Calculated properties

We ran r²SCAN on the (110) surface of Ir4GaAl2 (I4/mmm) and found that its specific surface energy is 1.96 J m⁻².
When the (110) face of Mn2NbSi (Fm-3m) is calculated with r2SCAN+rVV10, the specific surface energy is 2.20 J m⁻².
When the (0001) face of As3LaLi6 (R-3m) is calculated with r²SCAN (remark: may be polar), the specific surface energy is 0.81 J m⁻².
We ran r2SCAN+rVV10 on the (001) face of GaSbSn3 (C2/m) and found that its specific surface energy is 0.80 J m⁻².
We ran r²SCAN on the (112) surface of Y2FeRu (I4/mmm) and found that its specific surface energy is 1.16 J m⁻².
When the (211) face of CTi8 (Fm-3m) is calculated with r²SCAN, the specific surface energy is 2.13 J m⁻².
When the (01-12) surface of Hg3P2I2 (R-3m) is calculated with r2SCAN+rVV10 (remark: may be polar), the specific surface energy is 0.63 J m⁻².
We ran r2SCAN+rVV10 on the (311) face of ClSV (F-43m) and found that its specific surface energy is 0.56 J m⁻².
We ran r2SCAN+rVV10 on the (114) surface of Cu3ZnTe4 (I-42m) and found that its specific surface energy is 0.47 J m⁻².
When the (411) face of As3Ti4 (I-43d) is calculated with r²SCAN, the specific surface energy is 1.43 J m⁻².
When the (10-13) face of B6N14Nb33 (P321) is calculated with GGA-PBEsol, the specific surface energy is 2.97 J m⁻².
We ran r²SCAN on the (210) surface of KSbF6 (Fm-3m) (remark: perhaps lowered by a distortion) and found that its specific surface energy is 0.13 J m⁻².
When the (011) face of H4MnN2O4S (Pccn) is calculated with r²SCAN, the specific surface energy is 0.48 J m⁻².
When the (21-30) face of Mn3O4Sr (P63mc) is calculated with r2SCAN+U (remark: perhaps lowered by a distortion), the specific surface energy is 0.76 J m⁻².
We ran r2SCAN+rVV10 on the (21-31) surface of Th3Sb3As (R3c) and found that its specific surface energy is 1.19 J m⁻².
We ran r²SCAN on the (110) face of NbRhTa14 (Cmmm) and found that its specific surface energy is 2.83 J m⁻².